DFT results

## ScIn4AlN6 in No. 6
PBEsol results
remark: doubtful
reciprocal of the direction-averaged inverse hole effective mass: 0.455 m_e

## Mg2SiGeP4 in No. 82
r2SCAN results
reciprocal of the direction-averaged inverse hole effective mass: 0.360 m_e
Voigt–Reuss–Hill shear modulus: 36.78 GPa
E_VRH: 95.00 GPa
MgSiP2–MgGeP2 mixing energy (I-42d endmembers as reference): -0.495 meV atom⁻¹
isotropic Poisson ratio (VRH): 0.291
aggregate compressional wave velocity V_P: 6.862 km/s

## Bi2TeSSe in No. 6
RPBE+D3 results
reciprocal of the direction-averaged inverse hole effective mass: 0.276 m_e
Bi2Te2Se–Bi2S2Se mixing energy (P2/m endmembers as reference): 21.62 meV atom⁻¹

## Ge2ScBiSeTe4 in No. 8
PBEsol results
reciprocal of the direction-averaged inverse hole effective mass: 0.222 m_e

## Na3LiH4 in No. 221
r2SCAN+D3(BJ)-ATM results
reciprocal of the direction-averaged inverse hole effective mass: 1.058 m_e
Voigt–Reuss–Hill shear modulus: 25.84 GPa
E_VRH: 59.25 GPa
Γ-point frequency of the computational cell's topmost phonon branch: 970.4 cm-1

## Al4AsSb3 in Cm
TPSS results
reciprocal of the direction-averaged inverse hole effective mass: 0.213 m_e

## SnBiSbTe4 in No. 160
PBE+rVV10L results
remark: doubtful: the gap is so narrow that the bands may be inverted
reciprocal of the direction-averaged inverse hole effective mass: 0.075 m_e

## HfZrTiS6 in No. 146, two-dimensional crystal, 2 layers thick
LDA results
reciprocal of the direction-averaged inverse hole effective mass: 0.205 m_e

## W2S3Se in No. 8
r2SCAN+rVV10 results
reciprocal of the direction-averaged inverse hole effective mass: 0.642 m_e

## InGaS2 in No. 160, two-dimensional crystal, 2 layers thick
LDA results
reciprocal of the direction-averaged inverse hole effective mass: 3.226 m_e

## In2ClBr in No. 38, two-dimensional crystal, 3 layers thick
rev-vdW-DF2 results
reciprocal of the direction-averaged inverse hole effective mass: 0.260 m_e

## SnSSe in No. 8, two-dimensional crystal, 2 layers thick
PBE+rVV10L results
reciprocal of the direction-averaged inverse hole effective mass: 0.363 m_e